Calculated properties

| Crystal | Symmetry | Method | Hyperbolic window width [eV] | Average interband dielectric loss factor ε″ over the 800–2500 nm band |
|---|---|---|---|---|
| GaCuRhMg | Pmmm | r2SCAN meta-GGA | 0.11 | 20 |
| Sn2Au9La | R-3m | r2SCAN meta-GGA | 0.00 | 53 |
| ordered Ta0.25Nb0.75W0.5Mo1.5 | Immm | r2SCAN meta-GGA | 0.00 | 39 |
| Hf4LaSe8 | R-3m | r²SCAN+rVV10 | 0.81 | 3.3 |
| Sc6ZnSe3S2 | C2/m | r2SCAN meta-GGA | 0.00 | 21 |
| In3AgPt2YLa2 | Amm2 | r2SCAN meta-GGA | 0.00 | 31 |
| GaZn3La2Ge4 | P-4m2 | r2SCAN meta-GGA | 0.16 | 34 |
| Ta2LaBa3O9 | P-3m1 | r2SCAN meta-GGA | 0.00 | 0.76 |
| WTa6 | C2/m | r2SCAN meta-GGA | 0.00 | 27 |
| Nb3FeB7 | Cmcm | r2SCAN meta-GGA | 0.00 | 62 |
| Ga2Zn5Pt4 | P2/m | r2SCAN meta-GGA | 0.00 | 33 |
| Zn6AgCu2 | C2/m | r2SCAN meta-GGA | 0.00 | 39 |
| IrBa3C4 | C2/m | r2SCAN meta-GGA | 0.03 | 2.3 |
| GaIn2Sc | P4/mmm | r2SCAN meta-GGA | 0.00 | 32 |
| PdSc2S | Cmcm | r2SCAN meta-GGA | 0.00 | 23 |
| Cu3Sr2Ge5 | Ibam | r2SCAN meta-GGA | 0.00 | 33 |